Within harmonic transition-state theory on rev-vdW-DF2, the reaction Mo((CH3)3CN)2(N(CH3)2)2* → Mo((CH3)3CN)2(N(CH3)2)* + N(CH3)2* on Mo(110) precovered with 3.4 N(CH3)2 per nm² (cell cross-section 1.75 nm^2) (remark: this method missed its lab check on clean surfaces' barriers; may be too fast, as any rise to the separated fragments isn't counted) is found to have a log10 of the forward rate constant in s⁻¹ (200 °C) of -2.4, a log10 of the forward rate constant in s⁻¹ (300 °C) of -1.0, a log10 of the forward rate constant in s⁻¹ (400 °C) of 0.1 and a log10 of the reaction probability per collision from the gas (300 °C, if the layer doesn't block it) of -15.9.

Within harmonic transition-state theory on r2SCAN+rVV10//rev-vdW-DF2, NH2N* dissociation to NHN* + H* at the (111) surface of rhodium (remark: the same calculation in rev-vdW-DF2 missed its lab check on barriers; the slab's lower magnetic state isn't used) is found to have a log10 of the forward rate constant in s⁻¹ (200 °C) of 2.1, a log10 of the forward rate constant in s⁻¹ (300 °C) of 4.0, a log10 of the forward rate constant in s⁻¹ (400 °C) of 5.4 and a log10 of the backward rate constant in s⁻¹ (300 °C, per site at unit coverages) of 3.7.

Within harmonic transition-state theory on r2SCAN+rVV10//rev-vdW-DF2, the reaction W((CH3)3CN)2(N(CH3)2)2* → W((CH3)3CN)2(CH3NCH2)(N(CH3)2)* + H* on Si-terminated tetragonal WSi2(112) (remark: the same calculation in rev-vdW-DF2 missed its lab check on barriers) is found to have a log10 of the forward rate constant in s⁻¹ (200 °C) of -5.9, a log10 of the forward rate constant in s⁻¹ (300 °C) of -2.5, a log10 of the forward rate constant in s⁻¹ (400 °C) of -0.2, a log10 of the backward rate constant in s⁻¹ (300 °C, per site at unit coverages) of -8.3 and a log10 of the reaction probability per collision from the gas (300 °C) of 0.0.

Within harmonic transition-state theory on optB88-vdW//rev-vdW-DF2, the reaction Al(CH3)3Cl* → Al(CH3)2Cl* + CH3* on Ru(0001) (remark: the same calculation in rev-vdW-DF2 missed its lab check on barriers; a bond is so stretched that an adsorbate may be little more than its pieces; the path may not begin at the reactant's pose; only an estimate, as no saddle converged; further bonds break past the saddle) is found to have a log10 of the forward rate constant in s⁻¹ (200 °C) of 0.3, a log10 of the forward rate constant in s⁻¹ (300 °C) of 2.6 and a log10 of the forward rate constant in s⁻¹ (400 °C) of 4.2.

Within harmonic transition-state theory on optB88-vdW//rev-vdW-DF2, Ta(CH3O)3(NH)(ads) → Ta(CH3O)3N(ads) + H(ads) on ε-TaN(10-11) (N termination) (remark: the same calculation in rev-vdW-DF2 missed its lab check on barriers) is found to have a log10 of the forward rate constant in s⁻¹ (200 °C) of 6.7, a log10 of the forward rate constant in s⁻¹ (300 °C) of 7.9, a log10 of the forward rate constant in s⁻¹ (400 °C) of 8.7 and a log10 of the backward rate constant in s⁻¹ (300 °C, per site at unit coverages) of -2.0.

Within harmonic transition-state theory on r2SCAN+rVV10//rev-vdW-DF2, the elementary step IrCl3* + Zn* → IrCl2* + ZnCl* on Ir(111) (remark: the same calculation in rev-vdW-DF2 missed its lab check on barriers; the saddle is only one stage's, and another may be higher; DFT didn't follow the whole path) is found to have a log10 of the forward rate constant in s⁻¹ (200 °C, per site at unit coverages) of 11.7, a log10 of the forward rate constant in s⁻¹ (300 °C, per site at unit coverages) of 11.9 and a log10 of the forward rate constant in s⁻¹ (400 °C, per site at unit coverages) of 12.0.

Within harmonic transition-state theory on RPBE//rev-vdW-DF2, the reaction Ti(CH3)2Cp2* + H* → Ti(CH3)2(Cp)* + CpH* on Si-terminated C54-TiSi2(111) (remark: only an estimate, as no saddle converged) is found to have a log10 of the forward rate constant in s⁻¹ (200 °C, per site at unit coverages) of -8.7, a log10 of the forward rate constant in s⁻¹ (300 °C, per site at unit coverages) of -4.8, a log10 of the forward rate constant in s⁻¹ (400 °C, per site at unit coverages) of -2.0 and a log10 of the backward rate constant in s⁻¹ (300 °C, per site at unit coverages) of 0.6.

the reaction H2* + F* → HF* + H* on Al-terminated RuAl(100) was studied in harmonic transition-state theory on RPBE//rev-vdW-DF2, where its log10 of the forward rate constant in s⁻¹ (200 °C, per site at unit coverages) equals -6.4, its log10 of the forward rate constant in s⁻¹ (300 °C, per site at unit coverages) equals -3.7 and its log10 of the forward rate constant in s⁻¹ (400 °C, per site at unit coverages) equals -1.8.

the reaction Ni(acac)2* → Ni(CH3C(O)CC(CH3)O)(acac)* + H* on Al/Ni-terminated NiAl(110) precovered with 2.4 CH3 per nm² (1.64 nm² cell, acac: acetylacetonate) was studied in harmonic transition-state theory on r2SCAN+rVV10//rev-vdW-DF2 (remark: the same calculation in rev-vdW-DF2 missed its lab check on clean surfaces' barriers; may be too fast, as any rise to the separated fragments isn't counted), where its log10 of the forward rate constant in s⁻¹ (200 °C) equals -9.7, its log10 of the forward rate constant in s⁻¹ (300 °C) equals -6.0 and its log10 of the forward rate constant in s⁻¹ (400 °C) equals -3.4.

Within harmonic transition-state theory on RPBE//rev-vdW-DF2, Mo(HI)(NH)I3_ads → Mo(NH)I3_ads + HI_ads on Mo2N(001) (β phase, Mo/N surface termination) (remark: the program warned about an electronic state; only an estimate, as no saddle converged) is found to have a log10 of the forward rate constant in s⁻¹ (200 °C) of 12.1, a log10 of the forward rate constant in s⁻¹ (300 °C) of 12.1, a log10 of the forward rate constant in s⁻¹ (400 °C) of 12.1 and a log10 of the backward rate constant in s⁻¹ (300 °C, per site at unit coverages) of 9.6.

the reaction CH3CHCH2N(CH3)CH3* → CH3N(CH3)CH2CHCH2* + H* on Al-terminated θ-CuAl2(001) was studied in harmonic transition-state theory on optB88-vdW//rev-vdW-DF2 (remark: the same calculation in rev-vdW-DF2 missed its lab check on barriers), where its log10 of the forward rate constant in s⁻¹ (200 °C) equals -1.3, its log10 of the forward rate constant in s⁻¹ (300 °C) equals 1.2, its log10 of the forward rate constant in s⁻¹ (400 °C) equals 3.0 and its log10 of the backward rate constant in s⁻¹ (300 °C, per site at unit coverages) equals 3.5.

Within harmonic transition-state theory on optB88-vdW//rev-vdW-DF2, the elementary step CH2CH* + O* → C2H2* + OH* on Cu(111) (remark: the same calculation in rev-vdW-DF2 missed its lab check on barriers) is found to have a log10 of the forward rate constant in s⁻¹ (200 °C, per site at unit coverages) of 4.4, a log10 of the forward rate constant in s⁻¹ (300 °C, per site at unit coverages) of 5.9, a log10 of the forward rate constant in s⁻¹ (400 °C, per site at unit coverages) of 6.9 and a log10 of the backward rate constant in s⁻¹ (300 °C, per site at unit coverages) of 1.9.

the reaction Ni(EtCp)* → Ni(cyclo[C(CHCH3)CHCHCHCH])* + H* on Ni-terminated δ-Ni2Si(100) (axes b < a < c) was studied in harmonic transition-state theory on optB88-vdW//rev-vdW-DF2 (remark: the same calculation in rev-vdW-DF2 missed its lab check on barriers; the barrier may be too low, as DFT didn't follow the whole path), where its log10 of the forward rate constant in s⁻¹ (200 °C) equals 10.8, its log10 of the forward rate constant in s⁻¹ (300 °C) equals 11.2, its log10 of the forward rate constant in s⁻¹ (400 °C) equals 11.5 and its log10 of the backward rate constant in s⁻¹ (300 °C, per site at unit coverages) equals 8.4.

H loss from adsorbed CH2CHCH2 to give CH2CHCH* and H* on the Co/Si termination of CoSi(100) in the presence of preadsorbed Si (13.7 atoms nm⁻²) (cell cross-section 1.17 nm^2) was studied in harmonic transition-state theory on optB88-vdW//rev-vdW-DF2 (remark: the same calculation in rev-vdW-DF2 missed its lab check on clean surfaces' barriers; the surface itself rearranges; the layer rearranges into a higher form than its reference, and a lower one may exist; the barrier may be far too high, as the path may not begin at the reactant's lowest pose), where its log10 of the forward rate constant in s⁻¹ (200 °C) equals -4.5, its log10 of the forward rate constant in s⁻¹ (300 °C) equals -1.2 and its log10 of the forward rate constant in s⁻¹ (400 °C) equals 1.1.

Within harmonic transition-state theory on r2SCAN+rVV10//rev-vdW-DF2, the reaction Ti(NH2)I* + H* → Ti(NH2)* + HI* on N/Ti-terminated TiN(100) (remark: the same calculation in rev-vdW-DF2 missed its lab check on barriers; no saddle, and the path may rise further) is found to have a log10 of the forward rate constant in s⁻¹ (200 °C, per site at unit coverages) of -17.3, a log10 of the forward rate constant in s⁻¹ (300 °C, per site at unit coverages) of -11.8, a log10 of the forward rate constant in s⁻¹ (400 °C, per site at unit coverages) of -7.9 and a log10 of the backward rate constant in s⁻¹ (300 °C, per site at unit coverages) of 13.1.

the elementary step CCHCH(O)CH2CC* + O* → CCCH2CH(O)CC* + OH* on W(110) was studied in harmonic transition-state theory on RPBE//rev-vdW-DF2, where its log10 of the forward rate constant in s⁻¹ (200 °C, per site at unit coverages) equals -5.7, its log10 of the forward rate constant in s⁻¹ (300 °C, per site at unit coverages) equals -2.3, its log10 of the forward rate constant in s⁻¹ (400 °C, per site at unit coverages) equals 0.1 and its log10 of the backward rate constant in s⁻¹ (300 °C, per site at unit coverages) equals 7.5.

the elementary step CH3CH2CH2* → CH3CHCH2* + H* on the Al-terminated (110) surface of γ-TiAl was studied in harmonic transition-state theory on rev-vdW-DF2 (remark: this method missed its lab check on barriers), where its log10 of the forward rate constant in s⁻¹ (200 °C) equals 4.3, its log10 of the forward rate constant in s⁻¹ (300 °C) equals 5.8, its log10 of the forward rate constant in s⁻¹ (400 °C) equals 6.8 and its log10 of the backward rate constant in s⁻¹ (300 °C, per site at unit coverages) equals 4.3.

Within harmonic transition-state theory on r2SCAN+rVV10//rev-vdW-DF2, the reaction C2H5* → CH3CH* + H* on Si-terminated ZrSi2(021) (axes c < a < b) (remark: the same calculation in rev-vdW-DF2 missed its lab check on barriers) is found to have a log10 of the forward rate constant in s⁻¹ (200 °C) of 2.2, a log10 of the forward rate constant in s⁻¹ (300 °C) of 4.1, a log10 of the forward rate constant in s⁻¹ (400 °C) of 5.4 and a log10 of the backward rate constant in s⁻¹ (300 °C, per site at unit coverages) of 6.0.

the reaction SiBr2N(CH3)2* → N(CH3)2* + SiBr2* on Si-terminated hexagonal MoSi2(10-11) was studied in harmonic transition-state theory on optB88-vdW//rev-vdW-DF2 (remark: the same calculation in rev-vdW-DF2 missed its lab check on barriers; the saddle has no imaginary mode on a rigid slab; the barrier may be too low, as DFT didn't follow the whole path), where its log10 of the forward rate constant in s⁻¹ (200 °C) equals 9.4, its log10 of the forward rate constant in s⁻¹ (300 °C) equals 10.1, its log10 of the forward rate constant in s⁻¹ (400 °C) equals 10.6 and its log10 of the backward rate constant in s⁻¹ (300 °C, per site at unit coverages) equals 7.0.